Simulation summary

| Formula | Space group | System | Functional | Remark | Result |
|---|---|---|---|---|---|
| elemental silicon (Si) | Fd-3m, No. 227 | substitutional Sb on the Si site at the (111) intrinsic stacking fault, charge state +1 | r²SCAN (VASP) | - | net atomic charge of Sb from Bader analysis, site nearest the fault plane -0.4 e; minimum Sb–Si separation for the site nearest the fault plane 2.563 angstrom; distance of the Sb atom from its nominal position when occupying the site nearest the fault plane 0.01 angstrom; Bader charge on Sb in the bulk-like region far from the fault -0.4 e; smallest antimony–silicon separation well away from the fault 2.558 angstrom; off-site shift Δr(Sb) at a site remote from the fault 0.00 angstrom |
| an extra Sb atom in amorphous Si2N2O | - | charge -1, mean over cells' lowest sites | r2SCAN meta-GGA | a learned potential made the glass; the guest binds to a flaw of the glass in some cells | electrons lost by Sb according to Bader charge analysis 0.12 e; total magnetization 0 μB |